Calculated properties

compound & method & energy difference ΔE with respect to the Imm2 phase [meV per atom] \\
\hline
3C-SiC & PBE & -600.2 \\